Pu2CN4 in P-3m1 was studied in r2SCAN meta-GGA, where its cohesive energy equals 5.84 eV/atom and its density equals 9.03 g/cm³.
SrLaAl intermetallic in Cmcm was studied in r2SCAN meta-GGA, where its cohesive energy equals 3.36 eV/atom, its states at Fermi level equals 0.81 per eV per atom, its unenhanced Sommerfeld coefficient equals 5.73 mJ/(mol K²) and its density equals 3.64 g/cm³.
BaMg2IrAl in P4/mmm was studied in r2SCAN meta-GGA, where its cohesive energy equals 3.68 eV/atom, its states at Fermi level equals 0.32 per eV per atom, its unenhanced Sommerfeld coefficient equals 3.80 mJ/(mol K²) and its formation energy with spin-orbit coupling equals -0.438 eV/atom.
U2N2Te in I4/mmm was studied in r2SCAN meta-GGA, where its cohesive energy equals 6.24 eV/atom, its states at Fermi level equals 0.42 per eV per atom, its unenhanced Sommerfeld coefficient equals 4.90 mJ/(mol K²) and its density equals 10.72 g/cm³. In experiments on it, the density is 10.64 g/cm³ ((Na0.25Bi0.75)2O2Cl type, X-ray density).